When gaseous SiF3(acac) (name: (acetylacetonato)trifluorosilane) is calculated with binary-encounter-Bethe (BEB) theory on G0W0 levels//ωB97X-D3(BJ) (remark: not checked against measurements), the total ionization cross section at an incident electron energy of 12 eV is 0.213 Å², the total ionization cross section at an incident electron energy of 15 eV is 0.955 Å², the total ionization cross section at an incident electron energy of 20 eV is 4.39 Å², the total ionization cross section at an incident electron energy of 30 eV is 10.8 Å², the total ionization cross section at an incident electron energy of 50 eV is 17.2 Å² and the total ionization cross section at an incident electron energy of 70 eV is 19.4 Å².
When gaseous LaCl3(NHMe2) (name: trichloro(dimethylamine)lanthanum) is calculated with binary-encounter-Bethe (BEB) theory on G0W0 levels//ωB97X-D3(BJ) (remark: not checked against measurements), the total ionization cross section at an incident electron energy of 12 eV is 0.871 Å², the total ionization cross section at an incident electron energy of 15 eV is 4.36 Å², the total ionization cross section at an incident electron energy of 20 eV is 9.90 Å², the total ionization cross section at an incident electron energy of 30 eV is 17.4 Å², the total ionization cross section at an incident electron energy of 50 eV is 23.4 Å² and the total ionization cross section at an incident electron energy of 70 eV is 24.4 Å².
We ran binary-encounter-Bethe (BEB) theory on G0W0 levels//ωB97X-D3(BJ) on gaseous RuO2Br2 (name: dibromodioxoruthenium) (remark: not checked against measurements) and found that its total ionization cross section at an incident electron energy of 12 eV is 0.534 Å², its total ionization cross section at an incident electron energy of 15 eV is 2.48 Å², its total ionization cross section at an incident electron energy of 20 eV is 6.09 Å², its total ionization cross section at an incident electron energy of 30 eV is 10.9 Å², its total ionization cross section at an incident electron energy of 50 eV is 14.8 Å² and its total ionization cross section at an incident electron energy of 70 eV is 15.6 Å².
We ran binary-encounter-Bethe (BEB) theory on G0W0 levels//ωB97X-D3(BJ) on gaseous HfF4(AsH3) (name: (arsine)tetrafluorohafnium) (remark: not checked against measurements) and found that its total ionization cross section at an incident electron energy of 12 eV is 0.0341 Å², its total ionization cross section at an incident electron energy of 15 eV is 0.441 Å², its total ionization cross section at an incident electron energy of 20 eV is 2.95 Å², its total ionization cross section at an incident electron energy of 30 eV is 6.99 Å², its total ionization cross section at an incident electron energy of 50 eV is 10.9 Å² and its total ionization cross section at an incident electron energy of 70 eV is 12.3 Å².
When gaseous SO2I2 (name: diiododioxosulfur) is calculated with binary-encounter-Bethe (BEB) theory on G0W0 levels//ωB97X-D3(BJ) (remark: not checked against measurements), the total ionization cross section at an incident electron energy of 12 eV is 0.866 Å², the total ionization cross section at an incident electron energy of 15 eV is 3.19 Å², the total ionization cross section at an incident electron energy of 20 eV is 6.76 Å², the total ionization cross section at an incident electron energy of 30 eV is 11.6 Å², the total ionization cross section at an incident electron energy of 50 eV is 15.1 Å² and the total ionization cross section at an incident electron energy of 70 eV is 15.6 Å².